DFT results

Within PBEsol, ZrAsSe [C2/m] is found to have a DOS within ~0.4 eV of EF of 0.194 states/eV per atom.
Ga2PtHf [Cmcm, no. 63] was studied in HSE06, where its DOS within ~0.4 eV of EF equals 0.276 states/eV per atom, its G_Hill equals 69.66 GPa, its Hill Young's modulus EH equals 182.4 GPa, its highest Gamma-point phonon wavenumber of the calculated cell equals 255.0 1/cm, its Poisson's ratio (Hill) equals 0.309 and its longitudinal sound velocity vl (polycrystalline) equals 4.443 km s⁻¹.
Within LDA, GaSc3N [Pm-3m, no. 221] is found to have a DOS within ~0.4 eV of EF of 0.411 states/eV per atom.
Al4Cu4Mo3V [I4mm, no. 107] was studied in LDA, where its DOS within ~0.4 eV of EF equals 0.489 states/eV per atom.
3R-niobium disulfide was studied in r2SCAN+D3(BJ)-ATM, where its DOS within ~0.4 eV of EF equals 0.701 states/eV per atom.
Al6MoWCo4 [I4/mmm] was studied in AM05, where its DOS within ~0.4 eV of EF equals 0.664 states/eV per atom and its highest spin magnetic moment among all atomic sites equals 0.001 μB.
HfCu3Se3S [R3m] was studied in AM05, where its DOS within ~0.4 eV of EF equals 0.678 states/eV per atom and its mixing energy relative to HfCu3S4 and HfCu3Se4 in the P-43m structure equals -3.395 meV atom⁻¹.
B2 HfCo [Pm-3m, no. 221] was studied in HSE06, where its DOS within ~0.4 eV of EF equals 0.282 states/eV per atom, its degree of spin polarisation around EF equals 64.21 %, its highest Gamma-point phonon wavenumber of the calculated cell equals 193.8 1/cm and its highest spin magnetic moment among all atomic sites equals 1.698 μB.
Within LDA, Ir9Fe2Cr [P-3m1, no. 164] is found to have a DOS within ~0.4 eV of EF of 1.219 states/eV per atom, a degree of spin polarisation around EF of 7.70 % and a highest spin magnetic moment among all atomic sites of 1.716 μB.
Al3PtTa2 [P63/mmc, no. 194] was studied in r2SCAN, where its DOS within ~0.4 eV of EF equals 0.357 states/eV per atom.
Ni3Nb [Fmmm, no. 69] was studied in LDA, where its DOS within ~0.4 eV of EF equals 0.484 states/eV per atom.
Ga5In2N4As3 [Cm, no. 8] was studied in HSE06, where its DOS within ~0.4 eV of EF equals 0.040 states/eV per atom.
Within rSCAN, cubic silicon diarsenide is found to have a DOS within ~0.4 eV of EF of 0.151 states/eV per atom.
Sc2InLaTe2 [P4mm, no. 99] was studied in AM05, where its DOS within ~0.4 eV of EF equals 0.948 states/eV per atom.
Within optB88-vdW, NbTa4VC6 [P3m1, no. 156] is found to have a DOS within ~0.4 eV of EF of 0.376 states/eV per atom.
Within LDA, FeC2 [Pmmn] is found to have a DOS within ~0.4 eV of EF of 0.594 states/eV per atom, a degree of spin polarisation around EF of -17.59 % and a highest spin magnetic moment among all atomic sites of 0.378 μB.
Within r2SCAN+SOC, ZnAu2La3 [P4/mmm, no. 123] is found to have a DOS within ~0.4 eV of EF of 0.815 states/eV per atom.
IrCoCuAl3 [P4mm] was studied in LDA, where its DOS within ~0.4 eV of EF equals 0.319 states/eV per atom, its degree of spin polarisation around EF equals -0.73 % and its highest spin magnetic moment among all atomic sites equals 0.176 μB.
TaVCN [P31m, no. 157] was studied in rev-vdW-DF2, where its DOS within ~0.4 eV of EF equals 0.462 states/eV per atom.
PdSrSiGe2 [Fmm2, no. 42] was studied in HSE12+SOC, where its DOS within ~0.4 eV of EF equals 0.286 states/eV per atom.
Within PBEsol, Ta2C [P-31m] is found to have a DOS within ~0.4 eV of EF of 0.385 states/eV per atom and a highest Gamma-point phonon wavenumber of the calculated cell of 697.6 1/cm.
PtRuO4 [Cmmm, no. 65] was studied in MS0, where its DOS within ~0.4 eV of EF equals 0.347 states/eV per atom, its degree of spin polarisation around EF equals 35.23 % and its highest spin magnetic moment among all atomic sites equals 0.711 μB.
MoTi5N6 [P4/mmm] (on the lattice of ZrTi5N6) was studied in HSE06, where its DOS within ~0.4 eV of EF equals 0.396 states/eV per atom.
VNbTa4N6 [P-6, no. 174] was studied in r2SCAN+SOC, where its DOS within ~0.4 eV of EF equals 0.174 states/eV per atom.
TaNb5S6 [P-31m] (+3% biaxial strain in the (0001) plane) was studied in r2SCAN+SOC, where its DOS within ~0.4 eV of EF equals 0.618 states/eV per atom and its mean in-plane stress (negative in compression) equals 8.105 GPa.
Within r2SCAN, SnCuRh2 [I4/mmm, no. 139] is found to have a DOS within ~0.4 eV of EF of 0.441 states/eV per atom and a highest Gamma-point phonon wavenumber of the calculated cell of 229.0 1/cm.
cadmium nitride [C2/m, no. 12] (using the Ca3N2 cell parameters) was studied in optB88-vdW, where its DOS within ~0.4 eV of EF equals 0.220 states/eV per atom.
LaRhC2 [Amm2] was studied in r2SCAN, where its DOS within ~0.4 eV of EF equals 0.179 states/eV per atom and its highest Gamma-point phonon wavenumber of the calculated cell equals 1437 1/cm.
Within HISS, Al8CoFeTi2 [I4/mmm, no. 139] (using the Mn2FeCoAl8 cell parameters) is found to have a DOS within ~0.4 eV of EF of 0.259 states/eV per atom, a degree of spin polarisation around EF of 22.72 % and a highest spin magnetic moment among all atomic sites of 1.442 μB.
Ir2Ti6TaHf3 [R3m, no. 160] was studied in vdW-DF3-opt2, where its DOS within ~0.4 eV of EF equals 1.112 states/eV per atom and its mixing energy relative to Ta2Ti3Ir and Hf2Ti3Ir in the R-3m structure equals 0.015 meV atom⁻¹.
Within HSE06, ZrTiSb [I4/mmm, no. 139] is found to have a DOS within ~0.4 eV of EF of 0.619 states/eV per atom and a highest Gamma-point phonon wavenumber of the calculated cell of 282.9 1/cm.
Hf2TiIr9 [P-3m1] was studied in WC, where its DOS within ~0.4 eV of EF equals 0.721 states/eV per atom.